4H-carborundum, boron interstitial (B_i), 4H polytype, charge +3, no free-carrier scattering, averaged over directions | r2SCAN + T-matrix and Boltzmann transport (remark: this method missed its lab check on dopants that give free carriers; the defect's scattering is probably a little low) | κ_lat(300 K) at a defect concentration of 1×10¹⁷ cm⁻³: 428 W/m·K | phonon thermal conductivity at room temperature and a defect density of 1 × 10¹⁸ cm⁻³: 425 W/m·K | lattice thermal conductivity at room temperature for a defect concentration of 1 × 10¹⁹ cm⁻³: 400 W/m·K | κ_latt(300 K) at a defect concentration of 1×10²⁰ cm⁻³: 307 W/m·K | lattice thermal conductivity (LTC) with 1 × 10^21 defects/cm^3 at room temperature: 185 W/m·K
amorphous In-Ga-Zn oxide (In:Ga:Zn = 1:2:1), O atom (bonded to 1 In and 2 Ga at 1.80 to 2.09 Å), defect-free, quenched sample 4 | LAK on r2SCAN geometries (remark: such values missed their lab check; a learned potential made the glass) | ¹⁷O quadrupolar coupling constant C_Q: 6.27 MHz
TiPdGe [Pnma], r2SCAN structure, axes b < a < c | hybrid DFT (HSE06) (remark: its Fermi surface is small, so slight doping could change this greatly; this method found a gap on its coarse mesh, which may be false) | ballistic conductance per unit area across the (001) plane: 0.0301 ×10¹⁵ S/m² | ballistic conductance per unit area across the (100) plane: 0.0240 ×10¹⁵ S/m² | ballistic conductance per unit area across the (010) plane: 0.0387 ×10¹⁵ S/m² | ballistic conductance per unit area across the (110) plane: 0.0358 ×10¹⁵ S/m² | ballistic conductance per unit area across the (101) plane: 0.0264 ×10¹⁵ S/m² | ballistic conductance per unit area across the (011) plane: 0.0373 ×10¹⁵ S/m²
decomposition of adsorbed Mo(CH3)Cl4 to adsorbed MoCl4 and adsorbed CH3 on the Mo(110) surface | harmonic transition-state theory on rev-vdW-DF2 (remark: this method missed its lab check on barriers; only an estimate, as no saddle converged; a reactant or product has no intact minimum) | log10 of the reverse rate constant in s⁻¹ at 300 °C, per site at unit coverages: 0.0
corundum (aluminium oxide), aluminum-site zinc (ZnAl), in its lowest form at each charge | HSEsol (remark: the supercell may bias an open shell's anisotropy; not checked against measurements) | lowest principal value of the force dipole tensor at defect charge q = 0 (positive when it dilates the crystal): 4.7 eV | intermediate eigenvalue of the elastic dipole tensor in charge state 0 (positive for lattice expansion): 5.2 eV | largest eigenvalue of the defect force-dipole tensor at charge 0 (positive when the defect expands the lattice): 9.7 eV
monoclinic hafnium dioxide, hafnium-site palladium (PdHf), net spin 1 μB at charge -1 and 0 μB at charge -2, in a metastable form at charge -2 | HISS (remark: a lower electronic state was found; the host also self-traps holes; such barriers missed their lab check, and real ones can be far lower) | classical barrier for hole capture at charge state -2 (configuration-coordinate diagram): 1.81 eV | Marcus hole-capture barrier, q = -2: 1.47 eV
reaction [CH3][N]1[SiH]2[N]([CH3])[C]12[CH3]* → cyclo[C(CH3)(NCH3)N(CH3)SiH]* on Ir(111) | harmonic transition-state theory on optB88-vdW//rev-vdW-DF2 (remark: the same calculation in rev-vdW-DF2 missed its lab check on barriers; a bond is so stretched that an adsorbate may be little more than its pieces; it probably has a faster way to split; further bonds break past the saddle) | base-10 logarithm of the reverse reaction rate constant in s⁻¹ at 300 °C: 13.0
dimerized Si(100) (2×1) fully covered by OH/H pairs, one per dimer, with the OH groups in line along one side of the row, surface O atom (bonded to H, and to Si of the adsorbate; donating an H bond to O; 1.8 Å above the adsorbate-free surface's top heavy atom) beside reacted SiHCl3 (split into Cl2H2OSi (with OH from the slab, with no bond to the surface) and Cl (on Si)), coverage 0.85 per nm² | r2SCAN ΔSCF on r2SCAN+rVV10 geometries (remark: its lab check passed, but had no case like this; other products may be lower) | O 1s binding energy (referenced to the vacuum level of the adsorbate-free surface, calibrated to one measured line): 536.79 eV
ZnInGaO4 [R3m], Ba on Ga's site | hybrid DFT (HSE06) (remark: not checked against measurements) | emission bandwidth at room temperature for electron capture by a center of charge 0: 0.60 eV
nickel monoaluminide [Pm-3m], nickel-site gallium (GaNi), rich limits set by the pure elements or spontaneous vacancies, ignoring other compounds | RPBE on r2SCAN geometries (remark: not checked against measurements) | solution energy of Ga under Ni-rich conditions, relative to bulk Ga: 1.77 eV | solution energy of Ga under Al-rich conditions, relative to bulk Ga: 0.73 eV
amorphous In-Ga-Zn oxide (In:Ga:Zn = 1:4:1), O atom (bonded to 3 Ga; 2.23 Å from the defect) at an O vacancy holding one H (charge -1; as H on metal; the missing O was bonded to 3 Ga; nearest metals Ga at 1.5 Å, Ga at 1.6 Å, Ga at 2.1 Å, Ga at 2.7 Å and Ga at 3.4 Å) | LAK on r2SCAN geometries (remark: such values missed their lab check; a learned potential made the glass; metals trap two of the electrons, and in HSE06 such forms are almost never as stable as charge +1) | ¹⁷O quadrupolar coupling constant C_Q: 4.89 MHz
methyl-functionalized amorphous SiO2 (model of SiOCH) with 2.8 Si-CH3/nm² and 1.4 OH/nm², reaction Ru(chd)(CO)3 → Ru(chd)(CO)2* + CO (Ru(chd)(CO)3 = tricarbonyl(1,3-cyclohexadiene)ruthenium), 1.45 nm² cell | r2SCAN+rVV10 (remark: one patch of a glass that a learned potential made; the slab may have a lower form) | qB(reacting O, TS) from Bader charge analysis: -1.46 e | qB(reacting Ru, TS) from Bader charge analysis: 0.82 e | qB(reacting C, TS) from Bader charge analysis: 1.03 e